First-principles data

In4GeS3 [I4/mmm], neutral In vacancy (next to 2 Ge and 4 S), 32-atom cell / DFT (r2SCAN) / average outward displacement of the defect's nearest neighbors 0.063 Å / maximum host-atom displacement 0.190 Å
Li2PbF6 [R3], neutral F vacancy (site 1 of 2), 36-atom cell / hybrid DFT (HSE06) / average outward displacement of the defect's nearest neighbors 0.217 Å / maximum host-atom displacement 0.490 Å
magnesium telluride [Imm2, #44], neutral Te-site vacancy, biaxially strained by +0.5% in the (110) plane, cell of 32 atoms / DFT (PBEsol) / average outward displacement of the defect's nearest neighbors -0.392 Å / maximum host-atom displacement 0.418 Å
GaAlPAs [Pmm2, #25], neutral antisite Ga on the As sublattice, supercell size: 32 atoms / DFT (r2SCAN) / average outward displacement of the defect's nearest neighbors 0.018 Å / maximum host-atom displacement 0.194 Å
NaAg3S2 [Fd-3m, #227], neutral antisite Ag on the Na sublattice, supercell size: 24 atoms / DFT (r2SCAN) / average outward displacement of the defect's nearest neighbors -0.002 Å / maximum host-atom displacement 0.059 Å
In7GaTe2Se6 [Pm, #6], neutral Se-site vacancy (site 3 of 6), supercell size: 32 atoms / r2SCAN+D3(BJ) / average outward displacement of the defect's nearest neighbors -0.109 Å / maximum host-atom displacement 0.621 Å
In5GaAs3Sb3 [Cm, #8], neutral In-site vacancy (site 4 of 5), supercell size: 36 atoms / DFT (PBEsol) / average outward displacement of the defect's nearest neighbors -0.401 Å / maximum host-atom displacement 0.715 Å
Ti6Al2P [P-62m, #189], neutral Ti-site vacancy (14-fold site), supercell size: 54 atoms / DFT (r2SCAN) (remark: doubtful: the result may have an error that comes from the set-up or the analysis) / average outward displacement of the defect's nearest neighbors -0.123 Å
Li2CuAs [P-3m1, #164], neutral Li-site vacancy (site 2 of 2), supercell size: 32 atoms / DFT (PBEsol) / average outward displacement of the defect's nearest neighbors -0.105 Å / maximum host-atom displacement 0.378 Å
LaFe2Si [R3m, #160], neutral Si-site vacancy, supercell size: 32 atoms / DFT (r2SCAN) / average outward displacement of the defect's nearest neighbors -0.023 Å / maximum host-atom displacement 0.127 Å
AgHg2I5 [P1, #1], neutral antisite Hg on the I sublattice (site 4 of 5), supercell size: 32 atoms / DFT (PBEsol) / average outward displacement of the defect's nearest neighbors 0.167 Å / maximum host-atom displacement 0.839 Å
Sn3Ge4Si5 [Cm], neutral Ge vacancy (site 3 of 4), 24-atom cell / DFT (r2SCAN) / average outward displacement of the defect's nearest neighbors -0.621 Å / maximum host-atom displacement 2.375 Å